| formula | case | functional | remark | result |
|---|---|---|---|---|
| gaseous ZrCl2(OMe)⁺ | singlet, cation of: dichloro(methoxo)zirconium | ωB97X-D3(BJ) | - | charge on the Zr atom from Hirshfeld population analysis (HPA) 1.11 e; Hirshfeld partial charge on each chlorine atom -0.07 e; Hirshfeld (stockholder) charge of coordinated methoxide 0.03 e |
| gaseous Zr(SH)⁻ | singlet, rearranged, anion of: (sulfanyl)zirconium | ωB97X-D3(BJ) | - | charge on the Zr atom from Hirshfeld population analysis (HPA) -0.14 e |
| gaseous ZrCl3(Me-amd) | name: trichloro(N,N'-dimethylacetamidinato)zirconium | ωB97X-D3(BJ) | - | charge on the Zr atom from Hirshfeld population analysis (HPA) 0.62 e; lowest Hirshfeld partial charge on any Cl atom -0.23 e; Hirshfeld charge of the most positive chlorine atom -0.20 e; Hirshfeld charge on the N,N'-dimethylacetamidinato ligand 0.03 e |
| gaseous ZrCl3(NSi2H6)⁻ | doublet, anion of: trichloro(disilylamido)zirconium | ωB97X-D3(BJ) | - | charge on the Zr atom from Hirshfeld population analysis (HPA) 0.41 e; lowest Hirshfeld partial charge on any Cl atom -0.33 e; Hirshfeld charge of the most positive chlorine atom -0.31 e; Hirshfeld charge on the disilylamido ligand -0.44 e; Hirshfeld spin population on the Zr atom 0.79; Hirshfeld spin population ρ_spin of each Cl 0.04 |
| gaseous Zr(NH2)2 | name: diamidozirconium | ωB97X-D3(BJ) | a ground state's spin is unsure | charge on the Zr atom from Hirshfeld population analysis (HPA) 0.36 e; Hirshfeld q(NH2) per ligand -0.18 e |
| gaseous Zr(SiMe3)Cl3⁺ | doublet, cation of: trichloro(trimethylsilyl)zirconium | ωB97X-D3(BJ) | - | charge on the Zr atom from Hirshfeld population analysis (HPA) 0.70 e; Hirshfeld charge on the trimethylsilyl ligand 0.57 e; Hirshfeld partial charge on each chlorine atom -0.09 e; Hirshfeld spin population on the Zr atom 0.48; Hirshfeld spin population on the trimethylsilyl ligand 0.51; Hirshfeld spin population ρ_spin of each Cl 0.00 |